First-principles data

Formula & Symmetry & Method & Net magnetic moment [μB/atom] \\
\hline
hexagonal lanthanum sesquioxide & P-3m1 & r2SCAN+rVV10 & 0.00 \\
As2 K1 Si2 & C2/m & r2SCAN & 0.00 \\
LiPbLuF6 & P-6 & HSE06 & 0.00 \\
As2 Ba2 Cs3 I1 & P4/nmm & PBE & 0.00 \\
rock-salt strontium monotelluride & Fm-3m & HSE06 & 0.00 \\
Au4 Ga4 K1 & I422 & r2SCAN & 0.00 \\
caesium tin chloride & R-3 & PBE & 0.00 \\
Cs2 F2 O2 Sn1 & I4/mmm & r2SCAN+rVV10 & 0.00 \\
F5 In1 Zr1 & P4mm & PBE & 0.00 \\
Fe1 Li2 O4 Pd1 & I-4m2 & r2SCAN & 0.00 \\
Lu1 Si6 Sr2 & I41/amd & r2SCAN & 0.00 \\
F3 Na1 V1 & P6322 & r2SCAN+U & 0.00 \\